{"compound": "zinc-blende GaSb", "space_group": "F-43m, no. 216", "system": "interstitial oxygen atom (O_i)", "method": "r2SCAN+rVV10", "Bader charge of the O atom in charge state 0 [e]": -1.25}
{"compound": "O on N's site in a stack of amorphous HfO2 between TaN(001) electrodes with 4.8 more O per nm²", "system": "interface #1, 0.9 Å from the electrode's outermost atomic layer, first shell of 1 Hf and 5 Ta, 8.0×10¹³/cm²", "method": "HSE", "remark": "one site in one model", "q_B(O), the net Bader charge [e]": -1.36}
{"compound": "Al7BN8", "space_group": "Cm, no. 8", "system": "interstitial oxygen atom (O_i), ordered phase of the alloy", "method": "r²SCAN", "remark": "the guest may have taken a host atom's site", "Bader charge of the O atom in charge state +1 [e]": -1.74, "Bader charge of the O atom in charge state 0 [e]": -1.76}
{"compound": "As2Se3", "space_group": "C2/m, no. 12", "system": "oxygen dopant on a selenium site (OSe), 4i lattice site, nearest-neighbour shell of 3 As atoms, mean separation 2.64 Å", "method": "r2SCAN+rVV10", "Bader charge of the O atom in charge state 0 [e]": -1.12, "Bader charge of the O atom in charge state -2 [e]": -1.13}